Computed values

Crystal, Symmetry, Theory, Minimum vertical band gap from one-shot GW with spin-orbit coupling [eV], "Theoretical ΔEg (direct minus fundamental, SOC-corrected G0W0) [eV]"
Cs2Cd3Te4, Ibam, G0W0 from r2SCAN (with r2SCAN's spin-orbit coupling added), 2.76, 0.00
InSbTe3, Pnma, G0W0 from r2SCAN (with r2SCAN's spin-orbit coupling added), 1.11, 0.31
AgMg2AlS4, I-42m, G0W0 from r2SCAN (with r2SCAN's spin-orbit coupling added), 4.31, 0.24
orthorhombic lead(II) oxide, -, G0W0 from r2SCAN (with r2SCAN's spin-orbit coupling added), 3.42, 0.33
Sr5Si2N6, P212121, G0W0 from r2SCAN (with r2SCAN's spin-orbit coupling added), 3.13, 0.01
LiBeBO3, P-1, G0W0 from r2SCAN, 10.03, 0.14
Na3Ca3AlP4, P63mc, G0W0 from r2SCAN, 2.31, 0.00
AgAlGeSe4, I-4, G0W0 from r2SCAN (with r2SCAN's spin-orbit coupling added), 2.67, 0.00
CsI5, Cmcm, G0W0 from r2SCAN (with r2SCAN's spin-orbit coupling added), 2.53, 0.16
Hg2CdS3, Cc, G0W0 from r2SCAN (with r2SCAN's spin-orbit coupling added), 0.80, 0.00
wurtz-stannite Li2CdSnS4, -, G0W0 from r2SCAN (with r2SCAN's spin-orbit coupling added), 3.68, 0.00
ZnGaPS, R3m, G0W0 from r2SCAN (with r2SCAN's spin-orbit coupling added), 3.01, 0.02
PbTi2O5, Pmmn, G0W0 from r2SCAN (with r2SCAN's spin-orbit coupling added), 4.27, 0.20
InF, Pbcm, G0W0 from r2SCAN (with r2SCAN's spin-orbit coupling added), 1.95, 0.43
Ba3AlAs3, Cmce, G0W0 from r2SCAN (with r2SCAN's spin-orbit coupling added), 1.50, 0.01
CdBeSe2, I-42d, G0W0 from r2SCAN (with r2SCAN's spin-orbit coupling added), 3.14, 0.00
InNbO4, C2/m, G0W0 from r2SCAN (with r2SCAN's spin-orbit coupling added), 5.86, 0.31
α-boron, -, G0W0 from r2SCAN, 2.48, 0.38
NaTa3O8, Ibam, G0W0 from r2SCAN (with r2SCAN's spin-orbit coupling added), 4.64, 0.13
CsLaCdS3, Cmcm, G0W0 from r2SCAN (with r2SCAN's spin-orbit coupling added), 4.06, 0.00
Ag2HgSiTeSe3, P1, G0W0 from r2SCAN (with r2SCAN's spin-orbit coupling added), 1.62, 0.00
Mg3Te2Se, Cc, G0W0 from r2SCAN (with r2SCAN's spin-orbit coupling added), 3.85, 0.00
BaCaTi2O6, Amm2, G0W0 from r2SCAN (with r2SCAN's spin-orbit coupling added), 4.80, 0.72
defect chalcopyrite HgAl2Se4, -, G0W0 from r2SCAN (with r2SCAN's spin-orbit coupling added), 2.81, 0.00
Pb2Mg(BO3)2, C2/c, G0W0 from r2SCAN (with r2SCAN's spin-orbit coupling added), 4.37, 0.00
BaMg2O3, Immm, G0W0 from r2SCAN (with r2SCAN's spin-orbit coupling added), 5.88, 0.24
AuGeAs, C2, G0W0 from r2SCAN (with r2SCAN's spin-orbit coupling added), 0.77, 0.28
CuPt-ordered Ga2AsP, -, G0W0 from r2SCAN (with r2SCAN's spin-orbit coupling added), 1.95, 0.00
Ba8In6O17, C2/m, G0W0 from r2SCAN (with r2SCAN's spin-orbit coupling added), 2.06, 0.00
AgMgGaSe3, Cm, G0W0 from r2SCAN (with r2SCAN's spin-orbit coupling added), 1.63, 0.04
MgZnS2, P-4m2, G0W0 from r2SCAN (with r2SCAN's spin-orbit coupling added), 4.51, 0.00
epsilon-indium monoselenide, -, G0W0 from r2SCAN (with r2SCAN's spin-orbit coupling added), 1.39, 0.00